compound  system  functional  remark  result
reaction Co(CO)3(NO)* → Co(CO)2(NO)* + CO* on the Al/Co termination of CoAl(110) precovered by CH3CH(CH2)CH3 at 2.2 per nm²  0.91 nm² cell  harmonic transition-state theory on optB88-vdW//rev-vdW-DF2  the same calculation in rev-vdW-DF2 missed its lab check on clean surfaces' barriers; any barrier to entering the layer is left out; the saddle is mainly another motion than the bond's breaking; may be too fast, as any rise to the separated fragments isn't counted  common logarithm of the reaction probability per surface collision from the gas phase at 300 °C, layer blocking not included 0.0
the reaction Ru(cymene)(chd)* → Ru(cyclo[C(CH(CH2)(CH3))CHCHC(CH3)CHCH])(chd)* + H* on Ru(10-15) precovered with 5.9 O per nm²  1.69 nm² cell, chd: 1,3-cyclohexadiene, cymene: p-cymene  harmonic transition-state theory on rev-vdW-DF2  this method missed its lab check on clean surfaces' barriers; the layer rearranges into a higher form than its reference, and a lower one may exist; the search may have missed a lower arrangement of the layer; may be too fast, as any rise to the separated fragments isn't counted  common logarithm of the reaction probability per surface collision from the gas phase at 300 °C, layer blocking not included 0.0
H loss from SiH3CH3* to give SiH2CH3* and H* on the Si-terminated (112) facet of tetragonal-phase MoSi2 already carrying 12.1 O adatoms per nm²  1.24 nm² cell  harmonic transition-state theory on optB88-vdW//rev-vdW-DF2  the same calculation in rev-vdW-DF2 missed its lab check on clean surfaces' barriers; the layer has a lower arrangement that the search missed; the surface itself rearranges; may include a further rebuilding of the surface  common logarithm of the reaction probability per surface collision from the gas phase at 300 °C, layer blocking not included -8.8
the reaction TiCpCl3* → TiCl3* + (Cp)* on Si-terminated C54-TiSi2(111) precovered with 7.3 CH3 per nm²  1.36 nm² cell  harmonic transition-state theory on rev-vdW-DF2  this method missed its lab check on clean surfaces' barriers; the surface itself rearranges; counts from the reactant's rearranged layer; the top may be too high, as its layer is in a higher form than the reactant's; may include a further rebuilding of the surface; only an estimate, as no saddle converged; may be too fast, as any rise to the separated fragments isn't counted  common logarithm of the reaction probability per surface collision from the gas phase at 300 °C, layer blocking not included -23.4
reaction Ni(tmeda)Cl2* → Ni(CH3N(CH2)CH2CH2N(CH3)CH3)Cl2* + H* on Al/Ni-terminated NiAl(110) precovered with 11.0 H per nm²  1.64 nm² cell, tmeda: tetramethylethylenediamine  harmonic transition-state theory on rev-vdW-DF2  this method missed its lab check on clean surfaces' barriers; any barrier to entering the layer is left out; may be too fast, as any rise to the separated fragments isn't counted  common logarithm of the reaction probability per surface collision from the gas phase at 300 °C, layer blocking not included -2.6
HCOOH* dissociation to HCOO* and H* on the Ir(111) surface with 1.2 preadsorbed EtCp ligands per nm²  1.61 nm² cell  harmonic transition-state theory on r2SCAN+rVV10//rev-vdW-DF2  the same calculation in rev-vdW-DF2 missed its lab check on clean surfaces' barriers; any barrier to entering the layer is left out  common logarithm of the reaction probability per surface collision from the gas phase at 300 °C, layer blocking not included 0.0
reaction AlH3(N(CH3)3)* → AlH2(N(CH3)3)* + H* on Al-terminated RuAl(100) precovered with 13.0 F per nm²  1.07 nm² cell  harmonic transition-state theory on r2SCAN+rVV10//rev-vdW-DF2  the same calculation in rev-vdW-DF2 missed its lab check on clean surfaces' barriers; the surface itself rearranges; the layer rearranges into a higher form than its reference, and a lower one may exist; no saddle, as the path falls straight to the products; may be too fast, as any rise to the separated fragments isn't counted  common logarithm of the reaction probability per surface collision from the gas phase at 300 °C, layer blocking not included 0.0
reaction N2* → 2 N* on Si-terminated NbSi2(10-12) precovered with 5.9 N per nm²  1.53 nm² cell  harmonic transition-state theory on RPBE//rev-vdW-DF2  the surface itself rearranges; counts from the reactant's rearranged layer  common logarithm of the reaction probability per surface collision from the gas phase at 300 °C, layer blocking not included -16.7
the reaction CH3CH2I* → CH3CHI* + H* on Rh(111) precovered with 9.9 F per nm²  1.01 nm² cell  harmonic transition-state theory on r2SCAN+rVV10//rev-vdW-DF2  the same calculation in rev-vdW-DF2 missed its lab check on clean surfaces' barriers; any barrier to entering the layer is left out; the slab's lower magnetic state isn't used  common logarithm of the reaction probability per surface collision from the gas phase at 300 °C, layer blocking not included 0.0
CH3CH(CH3)OH* dissociation to CH3C(CH3)OH* + H* on O/Mo(110) with 10.7 O atoms/nm²  1.12 nm² cell  harmonic transition-state theory on optB88-vdW//rev-vdW-DF2  the same calculation in rev-vdW-DF2 missed its lab check on clean surfaces' barriers; the layer has a lower arrangement that the search missed; any barrier to entering the layer is left out; may be too fast, as any rise to the separated fragments isn't counted  common logarithm of the reaction probability per surface collision from the gas phase at 300 °C, layer blocking not included -4.6
reaction AlI3* → AlI2* + I* on Al-terminated θ-CuAl2(001) precovered with 15.7 Al per nm²  1.46 nm² cell  harmonic transition-state theory on rev-vdW-DF2  this method missed its lab check on clean surfaces' barriers; may be too fast, as any rise to the separated fragments isn't counted  log10 of the probability of reaction per surface impingement from the gas at 300 °C 0.0
reaction SiHCl3* → SiCl3* + H* on Co/Si-terminated CoSi(100) precovered with 1.9 (Cp) per nm²  1.56 nm² cell  harmonic transition-state theory on optB88-vdW//rev-vdW-DF2  the same calculation in rev-vdW-DF2 missed its lab check on clean surfaces' barriers; any barrier to entering the layer is left out; may be too fast, as any rise to the separated fragments isn't counted  common logarithm of the reaction probability per surface collision from the gas phase at 300 °C, layer blocking not included -1.1